Si in Fd3̄m, Sb substituting for Si at the vacancy-type Frank partial dislocation, Burgers vector 1/3⟨111⟩, line along ⟨110⟩, fault plane (111), core structure: 5/7 ring, with every atom fourfold, one defect per 15.4 Å of line / r²SCAN / distance between Sb and its closest neighboring atom at the core, charge +1 2.60 Å / Löwdin charge on Sb at the dislocation core in charge state +1 0.28 e / distance r from the core center, most stable site, charge state +1 3.7 Å / excess Voronoi cell volume in the defect-free core at its preferred segregation site (charge state +1) 9.8 %
Ta in Im3̄m, substitutional Sb on the Ta site at the 1/2⟨111⟩ screw dislocation, Burgers vector 1/2⟨111⟩, line along ⟨111⟩, one defect per 8.5 Å of line / GGA-PBEsol / shortest interatomic distance to Sb at the core 2.81 Å / Loewdin partial charge of the antimony atom at the dislocation core 0.07 e / core-centre distance of the minimum-energy site 3.0 Å / excess Voronoi volume of its most stable site in the clean dislocation core 0.6 %